a-InGaZnO (In:Ga:Zn = 1:4:1), Ga atom (neighbours O at 1.78, 1.86 and 1.89 Å; H at 1.53 Å; nearest metal Zn at 3.21 Å; 1.53 Å from the defect) at an O vacancy holding one H (charge -1; as H on metal; the missing O was bonded to 3 Ga; nearest metals Ga at 1.6 Å, Ga at 1.7 Å, Ga at 2.1 Å, Ga at 3.4 Å and Ga at 3.5 Å) by HSE06 on r2SCAN geometries (remark: such values missed their lab check; a learned potential made the glass; metals trap two of the electrons, and in HSE06 such forms are almost never as stable as charge +1) => ⁷¹Ga quadrupolar coupling constant C_Q -28.9 MHz, asymmetry parameter of the nuclear quadrupole interaction 0.67
bare GaN (10-10) slab subjected to −1.5% in-plane strain, reaction NH3(g) → NH2* + H* (dissociative adsorption; NH2 goes to the Ga atom and H to the N atom) at two bonded surface atoms (bare Ga and bare N), 1.28 nm² surface cell by HSE06-D3(BJ)//r2SCAN+rVV10 (remark: r2SCAN+rVV10 missed its lab check on barriers) => transition-state energy relative to the adsorbed state 0.88 eV, E_TS relative to separated reactants -0.81 eV
ZnTe (F-43m) with 6.25% of the Te atoms replaced by I (1.1×10²¹ cm⁻³), neutral dopants in a periodic supercell, lattice constants fixed at the undoped r2SCAN+rVV10 values, without SOC by LAK on r2SCAN geometries (remark: not checked against measurements) => Ω_cell × rms electron–dopant matrix element M_kk′ for k and k′ 1.03 Å⁻¹ apart at 0.39 eV from the band edge 29 eV Å³
aqueous conversion of [Cd(C3H4N2)2(H2O)4]²⁺ (octahedral, singlet, ligand bound by 2 ring N, protonated at ring N ×2) to [Cd(C3H4N2)2(H2O)3]²⁺ (trigonal bipyramidal, singlet, ligand bound by 2 ring N, protonated at ring N ×2), balanced by liquid water; ligand, in any protonation state: pyrazole by LC-ωPBE-D3(BJ)/SMD//B3LYP-D4 with no outer waters (remark: not checked against measurements) => Gibbs energy change under standard-state conditions at 25 °C 2.4 kJ mol⁻¹
amorphous In-Ga-Zn oxide (In:Ga:Zn = 2:1:1), In atom (bonded to 6 O; 3.90 Å from the defect) at two interstitial H from a split H2 (charge 0; as one H on metal and a hydroxyl; the metals nearest to either H are In at 1.7 Å, Zn at 2.5 Å, Ga at 2.6 Å, In at 2.6 Å and Ga at 3.0 Å) by r²SCAN (remark: such values missed their lab check, which had only other elements; a learned potential made the glass; the structure isn't a minimum in HSE06) => quadrupole coupling constant C_Q of ¹¹⁵In -114 MHz, asymmetry parameter of the nuclear quadrupole interaction 0.57
SiO2(101) (α-cristobalite, 4.9 single silanols/nm²), band of the rock of CH3 bonded to N (the higher in wavenumber of 2 such; one mode per cell) at the reacting site after the step O-HfCl3* + Me2NNH2 → O-HfCl2(NHNMe2)* + HCl (earlier: HfCl4 binds at O-H and loses Cl as HCl), cell area 1.6 nm² by rev-vdW-DF2 (remark: such values missed their lab check in r2SCAN+rVV10; the product may have lower forms) => band position (harmonic approximation) 1222 cm^-1
diffusion of the interstitial B along the (112)[1-10] symmetric tilt grain boundary in θ-CuAl2 by RPBE (remark: not checked against measurements) => migration barrier E_m, [1-10] direction 0.94 eV, migration barrier E_m, [11-1] direction 0.80 eV, excess migration barrier over bulk for the easiest direction 0.54 eV, migration barrier in the easiest direction minus the bulk's, plus the segregation energy 0.55 eV
TiB2 (space group P6/mmm), La on Ti's site by RPBE on r2SCAN geometries (remark: not checked against measurements; may not be converged with the cell's size) => heat of solution of lanthanum (references: bulk La and bulk Ti) 6.88 eV